Computed values

BLYP gives ordered Sn0.5Ge0.4Si0.1 [#44] (under 2 GPa) a computed electronic band gap of 0.00 eV.
SCAN predicts that Ga3 Rh1 [#221] has a computed electronic band gap of 0.00 eV.
r²SCAN predicts that VAu [P21/m] has a computed electronic band gap of 0.00 eV.
LC-ωPBE gives Cd1 Pb6 Te7 [#139] a computed electronic band gap of 4.54 eV.
HSE06+D3(BJ) gives ordered Ge0.5Si0.5C [#187] (under 4.5 GPa) a computed electronic band gap of 1.90 eV.
OFR2 predicts that Ag5 Pt3 [#166] has a computed electronic band gap of 0.00 eV.
HISS predicts that Ca1 In2 O6 Sn1 [#146] (under 9 GPa) has a computed electronic band gap of 4.84 eV.
MS-B86bl predicts that Ag1 As1 Cl6 Fr2 [#225] has a computed electronic band gap of 1.55 eV.
DFT-LDA gives rhombohedral Bi2Se3 (uniaxial [11-20] strain of +2.4%, laterally clamped) a computed electronic band gap of 0.00 eV. In the lab, unstrained Bi2Se3 (tetradymite, R-3m) shows a band gap of 0.27 eV (298 K).
TPSS gives Cl6 Cs2 K1 Y1 [#225] a computed electronic band gap of 5.46 eV.
HSE gives BeTe [F-43m] a computed electronic band gap of 2.71 eV. In experiments on it, the band gap is 2.8 eV.
GGA-PBEsol gives HfW2VC4 [I4/mmm] a computed electronic band gap of 0.00 eV.